Computed values

rhombohedral ordered Cd0.625Zn0.375Se0.5Te0.5 (R3m); BEEF-vdW (remark: doubtful: it includes the strain energy of another functional's geometry); E_f: -0.48 eV atom⁻¹
Nb4B2SnO (P-6m2); PBEsol; elastic stiffness constant C33: 310.6 GPa; elastic stiffness constant C44: 72.25 GPa; Poisson's ratio (Voigt–Reuss–Hill average): 0.308; isotropic aggregate VP: 6.167 km/s; shear sound speed (polycrystalline): 3.251 km/s; Debye temperature derived from elastic moduli: 450.3 K